DFT results

Within DFT-r2SCAN, Ca3Au2Bi2 (Cmmm) is found to have an energy of formation of -0.9 eV per atom.

La4Bi3Te (No. 139) was studied in DFT-PBEsol, where its energy of formation equals -1.2 eV per atom.

Y4CoGe8 (No. 25) was studied in DFT-r2SCAN, where its energy of formation equals -0.7 eV per atom.

Within DFT-r2SCAN, dicobalt germanide (Co2Ge) (No. 62) is found to have an energy of formation of 0.0 eV per atom.

Within DFT-r2SCAN, CdAlSbS (No. 31) is found to have an energy of formation of -0.6 eV per atom.

Within r2SCAN+rVV10, Co2AsTe2 (No. 194) is found to have an energy of formation of -0.2 eV per atom.

K3Nb8O10F4 (No. 99) was studied in DFT-r2SCAN, where its energy of formation equals -2.6 eV per atom.

Ti3Nb (No. 59) was studied in DFT-r2SCAN, where its energy of formation equals 0.1 eV per atom.

V3Fe (No. 223) was studied in DFT-PBEsol, where its energy of formation equals -0.2 eV per atom.

Within r2SCAN+rVV10, Ba2Rh3Sn (No. 166) is found to have an energy of formation of -0.4 eV per atom.

Cs3P2 (C2/c) was studied in HSEsol, where its energy of formation equals -0.4 eV per atom.

Within DFT-r2SCAN, tricalcium dinitride (Ca3N2) (No. 206) is found to have an energy of formation of -1.0 eV per atom. When it is measured, the formation enthalpy is -103.2 kcal/mol.

Pb3Tb14Se24 (C2) was studied in r2SCAN+rVV10, where its energy of formation equals -1.9 eV per atom.

Within DFT-r2SCAN, Ba3CrS5 (No. 193) is found to have an energy of formation of -1.9 eV per atom.

Zn3BeTe4 (P-43m) was studied in DFT-r2SCAN, where its energy of formation equals -0.5 eV per atom.

ThCr2Si2-type ScCo2Si2 was studied in DFT-r2SCAN, where its energy of formation equals -0.7 eV per atom.